{"formula": "third transition state in the aqueous cleavage of the Si-Si bond of Si(OSiH3)(SiH3)2-SiH3 (a cluster model of silicon under its native oxide) by HF2⁻", "case": "3 further explicit waters, etchant at 1 mol/L, associative path; at this point: 2 H transfers", "xc": "ωB97M-V/SMD//B3LYP-D4", "partial charge on the central Si from IAO population analysis [e]": 1.11, "IAO charge on the leaving Si [e]": -0.09}
{"formula": "third intermediate (INT3) of Si–Ge bond cleavage by the F⁻ anion in water, SiF₃–Ge(GeH₃)₃ SiGe model cluster", "case": "3 further explicit waters, etchant at 1 mol/L, associative path; at this point: with the bond broken and a new group on the center", "xc": "ωB97M-V/SMD//B3LYP-D4", "partial charge on the central Si from IAO population analysis [e]": 2.08, "IAO charge on the leaving Ge [e]": -0.43, "WBI(Si–O, new bond)": 0.58}
{"formula": "third activated complex of the reaction in which an aqueous HF₂⁻ ion breaks the silicon–germanium bond of the SiGe model compound Si(OH)₂F-GeH₃", "case": "3 further explicit waters, etchant at 1 mol/L, associative path; at this point: 3 H transfers", "xc": "ωB97M-V/SMD//B3LYP-D4", "partial charge on the central Si from IAO population analysis [e]": 2.02, "IAO charge on the leaving Ge [e]": -0.12}
{"formula": "the second intermediate in the aqueous cleavage of the Si-Si bond of Si(OH)3-Si(GeH3)3 (a cluster model of SiGe) by HF2⁻", "case": "3 further explicit waters, etchant at 1 mol/L, associative path; at this point: with the bond broken and a new group on the center", "xc": "ωB97M-V/SMD//B3LYP-D4", "partial charge on the central Si from IAO population analysis [e]": 1.99, "IAO charge on the leaving Si [e]": -0.40, "WBI(Si–F, new bond)": 0.61}
{"formula": "second intermediate of Si-Si bond cleavage by OH⁻ in water, computed on the SiH₂(SiH₃)-SiH₃ cluster model of silicon", "case": "6 further explicit waters, etchant at 1 mol/L, associative path; at this point: with the bond broken and a new group on the center", "xc": "ωB97M-V/SMD//B3LYP-D4", "partial charge on the central Si from IAO population analysis [e]": 0.84, "IAO charge on the leaving Si [e]": -0.21, "WBI(Si–O, new bond)": 0.75}
{"formula": "second transition state of F⁻-induced Si-Si bond cleavage in the Si cluster model SiH(SiH₃)₂-SiH₃ in aqueous solution", "case": "6 further explicit waters, etchant at 1 mol/L, direct path with no adduct; at this point: Si-O forms and 2 H transfers", "xc": "ωB97M-V/SMD//B3LYP-D4", "partial charge on the central Si from IAO population analysis [e]": 0.72, "IAO charge on the leaving Si [e]": 0.03, "Wiberg bond index (WBI) for the incipient Si–O bond": 0.18}
{"formula": "second intermediate in the aqueous cleavage of the Si-H bond of Si-H at a corner of a ten-atom cage cut from silicon and capped with H, as on a (111) face (a cluster model of silicon) by NH2O⁻", "case": "3 further explicit waters, etchant at 1 mol/L, associative path; at this point: with the bond broken and a new group on the center", "xc": "ωB97M-V/SMD//B3LYP-D4", "partial charge on the central Si from IAO population analysis [e]": 0.49, "IAO charge on the leaving H [e]": -0.60, "WBI(Si–O, new bond)": 0.70}